Simulation summary

[ωB97X-D3(BJ)] gaseous ScH(NEtMe)2⁻, doublet, anion of: bis(ethylmethylamido)hydridoscandium: zero-point energy = 6.074 eV
[r2SCAN+rVV10] zinc blende GaN co-doped with 4.17% Li and 4.17% Ta on the cation sites, stress-free, one quasi-random Ga44Li2Ta2N48 cell (remark: not checked against measurements): energy relative to the wurtzite phase = 45.7 meV per formula unit
[a mean-field microkinetic model on r2SCAN+rVV10//rev-vdW-DF2 (worse than guessing on published processes)] thermal ALD of RuAl on Al/Ru-terminated RuAl(110) from Ru(dmbd)(CO)3, then AlH3(N(CH3)3), doses: 10 Pa for 2 s then 100 Pa for 10 s, with 5 s purges, dmbd: 2,3-dimethylbutadiene (remark: this model missed its lab check; the model has no sink for the precursor's carbon, so any that stays limits growth; the slab's lower magnetic state isn't used; the cycles deposit an excess of the co-reactant's metal, with solid Al4C3 favoured; the co-reactant alone keeps depositing its own metal; not yet steady): net Al growth per cycle (200 °C) = 1.1e+07 atoms/nm², net Ru growth per cycle (200 °C) = 0.017 atoms/nm²
[LAK on r2SCAN geometries] indium gallium oxide (amorphous, 2 In per 1 Ga), O atom (bonded to 3 In and 1 Ga at 2.07 to 2.20 Å), defect-free, quenched sample 4 (remark: such values missed their lab check; a learned potential made the glass): quadrupole coupling C_Q of ¹⁷O = -1.60 MHz
[r2SCAN] 3C-SiC (F-43m) with Zn on 1.56% of the C sites (7.6×10²⁰ cm⁻³), periodic array of neutral dopants, at the undoped r2SCAN lattice, no spin-orbit coupling (remark: not checked against measurements): shift on doping of the lowest level into which the valence band edge splits (majority spin) = -0.108 eV, spectral weight of the lowest level into which the valence band edge splits (majority spin) = 86 %, shift on doping of the second-lowest level into which the valence band edge splits (majority spin) = 1.402 eV, spectral weight of the second-lowest level into which the valence band edge splits (majority spin) = 10 %
[r2SCAN + transition-state theory] H_i defect in amorphous In-Sn-Zn oxide, cation ratio In:Sn:Zn = 3:1:2, mean over samples (remark: a learned potential made the glass; the activation energy is too high, to judge by measurements on In-Ga-Zn oxides): activation energy of the defect's diffusivity (charge +1, 100 to 400 °C) = 1.08 eV
[r2SCAN with HSE06 band edges] Al8SbAs7 [F-43m], B on Sb's site, an ordered alloy: transition level above valence band (-1/-2) = 0.73 eV, transition level below conduction band (-1/-2) = 0.93 eV
[rev-vdW-DF2] AlN(10-10) (bare), band of the Al-N stretch of N bonded to Al and two C (mixed with the symmetric N-C stretch of CH3 bonded to N; one mode per cell) at the reacting site after the step SiMe3(NMe2) → SiMe3* + NMe2*, 0.9 nm² cell (remark: not checked against measurements; the product may have lower forms): infrared intensity (per cell, field normal to the surface) = 3.4 km/mol
[harmonic transition-state theory on r2SCAN+rVV10//rev-vdW-DF2] reaction MoCl5* → MoCl4* + Cl* on Si-terminated Mo3Si(110) precovered with 5.9 CH3 per nm², 1.35 nm² cell (remark: the same calculation in rev-vdW-DF2 missed its lab check on clean surfaces' barriers; the layer rearranges into a higher form than its reference, and a lower one may exist; may be too fast, as any rise to the separated fragments isn't counted): log10 of the forward rate constant in s⁻¹ (200 °C) = 8.0, log10 of the forward rate constant in s⁻¹ (300 °C) = 8.9, log10 of the forward rate constant in s⁻¹ (400 °C) = 9.5, log10 of the reaction probability per collision from the gas (300 °C, if the layer doesn't block it) = 0.0
[PBEsol on r2SCAN geometries] Ni_i in amorphous As2Se3, charge 0, mean over cells (remark: not checked against measurements; a learned potential made the glass; the guest binds to a flaw of the glass in some cells): barrier to migrate 10 Å from its lowest site = 1.07 eV
[HSE06] ordered Hf0.5Zr0.5O2 [Pc, monoclinic], Sr–La defect pair (Sr_Hf–La_Zr), polar orthorhombic phase, Hf and Zr in alternate (001) planes, charge 0, spin 1/2, about C1 symmetry, nucleus: Zr with 7 O at 2.11 to 2.19 Å, 2.14 Å from the atom with the most spin (remark: the defect's images may have set the spin's place; the isotropic part is numerically unsure by about 3 MHz; the isotropic part lacks core polarization): principal ⁹¹Zr hyperfine value (smallest in size) = 8.55 MHz, principal ⁹¹Zr hyperfine value (middle in size) = 8.73 MHz, principal ⁹¹Zr hyperfine value (largest in size) = 9.57 MHz
[HSE06] α-Al2O3 [R-3c, rhombohedral], N–Mg defect pair (N_O–Mg_Al), charge +3, spin 1/2, about C1 symmetry, nucleus: Mg with 5 O at 1.89 to 2.16 Å and 1 N at 2.11 Å, part of the defect, 2.11 Å from the atom with the most spin: quadrupole coupling eQVzz/h of ²⁵Mg = -14.8 MHz, field-gradient asymmetry η = 0.77, net spin on the atom (in its Voronoi cell) = 0.006 electrons, net p spin on the atom (in its PAW sphere) = 0.001 electrons, net d spin on the atom (in its PAW sphere) = 0.002 electrons